Calculations on Pr2NiGaO6 [P-1] with DFT-r2SCAN yield a theoretical density of 7.35 g/cm^3. Calculations on BeAl2S4 [P-42m] with DFT-r2SCAN yield a theoretical density of 2.39 g/cm^3, a formation energy with respect to competing phases of 17 meV/atom and an E_coh of 4.49 eV per atom.